Task: estimate the HSE06 result for the (010) ZnBeTe₂ surface [No. 26] (14.3 Å film).
Answer: ionisation energy 5.5 eV

Task: estimate the HSE06 result for AlRhY₄ [No. 216].
Answer: formation energy per atom -0.6 eV per atom

Task: estimate the PET-OMAD-S+D3(BJ) (machine-learned potential) result for Bi₅SbSe₃Te₆ [No. 8].
Answer: formation energy per atom -0.3 eV per atom

Q: What does r²SCAN+SOC give for the (100) Y₅SiSe₅ surface [No. 12] (18.2 Å film) (remark: doubtful: it includes the strain energy of another functional's geometry)?
A: The surface energy γ is 1.3 J m⁻².

Q: What does mBEEF give for the (010) CuPtLa₂Mg₄ surface [No. 38] (6.5 Å film)?
A: The DOS near E_F (about ±0.2 eV) is 0.653 states/eV per atom.

Q: What does SG4 give for RbAuTe [P63/mmc]?
A: The calculated E_gap (HOMO-LUMO) is 0.000 eV.

Q: What does r²SCAN give for a (010)-oriented slab of PbS₂ (about 10 Å thick)?
A: The CBM depth below vacuum is 3.4 eV.

Task: estimate the evGW0@r²SCAN result for In substituting for Ta in wolframite-type ScTaO4 [P2/c] (1 in 8).
Answer: calculated widest band gap in the vicinity of the Fermi level 3.951 eV and calculated E_gap (HOMO-LUMO) 2.045 eV

Q: What does r²SCAN give for a nanosheet of NbInO₃ [No. 148] (4 layers)?
A: The calculated E_g is 0.8 eV.

Q: What does PBEsol give for a Cr-for-Mo substitution (Cr_Mo) in MoW₃Ta₃ [No. 160] (1 in 4)?
A: The ΔE_sub is 0.7 eV.

Q: What does r²SCAN give for Pb substituting for Al in Ga3AlN2P2 [Amm2] (1 in 4)?
A: The ΔE_sub is 3.5 eV.

Task: estimate the PBEsol+D3(BJ) result for an Al-for-Ga substitution (Al_Ga) (site 3 of 3) in a sheet of ordered In₀.₂₅Ga₀.₇₅Se (1 in 12) (remark: doubtful: it includes the strain energy of another functional's geometry).
Answer: ΔE_sub -0.3 eV